Computed values

Crystal & Symmetry & Case & Functional & Remark & Result \\
\hline
bond scission in CNH2* to give NH2* and a carbon adatom on the Ru/Si-terminated (110) facet of RuSi in its CsCl-type phase & - & - & optB88-vdW//rev-vdW-DF2 & the same calculation in rev-vdW-DF2 missed its lab check; the surface itself rearranges & forward activation barrier from the adsorbed reactant 1.19 eV \\
a-InGaZnO4 cooled at a rate of 270 × 10¹² K/s & - & O atom (bonded to 1 In, 1 Ga and 1 Zn; 3.69 Å from the defect) at an O vacancy holding one H (charge +1; as H on metal; the missing O was bonded to 1 In, 1 Ga and 2 Zn; nearest metals Ga at 1.9 Å, Zn at 2.0 Å, In at 2.1 Å, Zn at 2.6 Å and Ga at 3.5 Å) & HSE06 on r2SCAN geometries & such values missed their lab check; a learned potential made the glass & ¹⁷O quadrupole coupling constant (C_Q) 5.31 MHz \\
α-cristobalite SiO2(101) with 4.9 single silanols per nm² & - & etch step (*O)3TiF + HF(g) → (*O)2TiF2···*OH (HF adding across the Ti-O back bond; Ti in place of the reacting Si atom), 1.63 nm² cell & HSE06-D3(BJ)//r2SCAN+rVV10 with a CCSD(T) cluster correction & not checked against measurements & initial-state adsorption energy Ead (negative for binding) -0.38 eV; energy of reaction (infinitely separated reactants to product) -0.42 eV \\
Sr-doped monoclinic HfO2 (P21/c) with Sr on 3.12% of cation sites and charge-compensating vacancies on 1.56% of O sites & - & clamped to the polar phase's (111) plane at +2% biaxial strain, in its own lowest orientation, one quasi-random Hf31SrO63 cell & r2SCAN & not checked against measurements & mean static dielectric constant at fixed strain 18.7; out-of-plane static dielectric constant (constant strain, long axis ~55° and twofold axis ~55° from the film normal, normal inside the obtuse angle) 19.9; orientationally averaged ε∞ 4.63; lowest eigenvalue of the clamped static dielectric tensor 15.6; intermediate principal static κ at fixed strain 20.1; ε_max^S (static, largest principal value) 20.5 \\
Ru(10-11) with adsorbed CH3C(CH)OH & - & - & optB88-vdW//rev-vdW-DF2 & the same calculation in rev-vdW-DF2 missed its lab check & formation energy referenced to gas-phase CH4, H2O and H2 1.91 eV \\
the reaction cyclo[C(CHC)CCCHCHCH]* → cyclo[C(CC)CCCHCHCH]* + H* on Mo(321) & - & - & harmonic transition-state theory on r2SCAN+rVV10//rev-vdW-DF2 & the same calculation in rev-vdW-DF2 missed its lab check on barriers & log10(k1/s⁻¹), forward step, T = 200 °C 3.2; log10(k1/s⁻¹), forward step, T = 300 °C 5.0; log10(k1/s⁻¹), forward step, T = 400 °C 6.2; log10(k_rev/s⁻¹) at 300 °C, per site at unit coverages 1.7 \\
solid Hf(C6H7N2)2(NMe2)2 (C6H7N2 has SMILES CN=c1cccc[n-]1) & - & molecular crystal, space group Fdd2, 2 formula units per primitive cell, hypothetical packing copied from the Ti analogue & rev-vdW-DF2 & - & mean Hf–N bond distance 2.197 Å; smallest intermolecular C–H separation 2.71 Å; shortest intermolecular H···H distance 2.16 Å; smallest intermolecular N–H separation 2.85 Å \\
the gas-phase dissociative ionization e⁻ + ReO2Br → ReO2 + Br⁺ + 2 e⁻ & - & - & ωB97M-V//ωB97X-D3(BJ) & not checked against measurements & Eth (thermochemical, 0 K) 15.78 eV \\
reaction SiF3O(g) + e⁻ → SiF3⁻(g) + O(g) & - & - & B2GP-PLYP-D3(BJ)//ωB97X-D3(BJ) & not checked against measurements & Eth (thermochemical, 0 K) 2.54 eV \\
HfO2 & Pca21 & interstitial Fe, in the lowest form on its migration path & r2SCAN & a rival form or path lies close; not checked against measurements & relaxation volume for q = +3, EF at the VBM 16.2 Å3; relaxation volume in charge state +3 with the Fermi level at the conduction band minimum 21.6 Å3 \\
SiC & P63mc & V on Si's site at the Si core of the basal 30° Shockley partial, 4H polytype, Burgers vector 1/3⟨1-100⟩, line along ⟨11-20⟩, glide plane (0001), core structure: glide set, with its core atoms paired along the line, one defect per 12.3 Å of line & HSE06 on r2SCAN geometries & the same calculation in r2SCAN missed its lab check in Si & binding energy to the dislocation in charge state 0 (positive = attractive) 0.65 eV; binding energy to the dislocation in charge state +1 (positive = attractive) 0.43 eV; binding energy to the dislocation in charge state -1 (positive = attractive) 0.70 eV \\
gaseous Ru(allyl)(CO)⁺ & - & singlet, cation of: (allyl)(carbonyl)ruthenium & ωB97X-D3(BJ) & - & vibrational zero-point energy 2.200 eV \\
hydroxylated α-Al2O3(0001) slab carrying 15.3 bridging OH groups per square nanometer of surface & - & surface Al atom (bonded to 5 O; 1.4 Å below the adsorbate-free surface's top heavy atom) beside intact adsorbed MoF6, coverage 0.73 per nm² & r2SCAN ΔSCF on r2SCAN+rVV10 geometries & its lab check passed, but had no case like this; a bond of the surface opens & aluminum 2p3/2 core-electron binding energy shift (ΔCEBE) from the same level in the substrate 0.47 eV; Al 2p3/2 initial-state shift vs. the substrate line 0.29 eV; screening component of the substrate-referenced aluminum 2p3/2 binding-energy shift 0.18 eV \\
SiH3Br(ads) on TaSi2(10-12) with Si termination & - & - & rev-vdW-DF2 & this method missed its lab check on binding energies & harmonic Gibbs free energy of adsorption at 10 Pa and 200 °C 0.76 eV; harmonic Gibbs free energy of adsorption at 10 Pa and 300 °C 0.98 eV; harmonic Gibbs free energy of adsorption at 10 Pa and 400 °C 1.20 eV \\
amorphous In-Ga-O with In:Ga = 1:5 & - & Ga atom (neighbours O at 1.84, 1.85, 1.88 and 1.92 Å; nearest metal Ga at 2.94 Å; 2.39 Å from the defect) at an O vacancy (charge +2; the missing O was bonded to 1 In and 3 Ga; nearest metals In at 2.0 Å, Ga at 2.2 Å, Ga at 2.4 Å, Ga at 2.8 Å and Ga at 3.3 Å) & r2SCAN & not checked against measurements; a learned potential made the glass; includes a lasting rearrangement of the glass; without the cell's charged background, about 0.2 eV higher per unit of positive charge; with the core hole its sign may differ & Ga 1s binding energy shift without final-state effects, relative to the Ga average in the defect-free film 0.73 eV; initial-state chemical shift of the Ga 1s XPS binding energy from the same atom's defect-free value 0.59 eV \\
antipolar orthorhombic Pbca Hf0.5Zr0.5O2 with a lanthanum cation fraction of 6.25% and a compensating oxygen-vacancy concentration of 1.56% of O sites & - & clamped to the polar phase's (111) plane at -1% biaxial strain, in its own lowest orientation, one quasi-random Hf15Zr15La2O63 cell & LDA & not checked against measurements & shortest lattice parameter of the pseudocubic cell 4.979 Å; intermediate pseudocubic lattice constant 5.035 Å; longest pseudocubic lattice constant 5.202 Å \\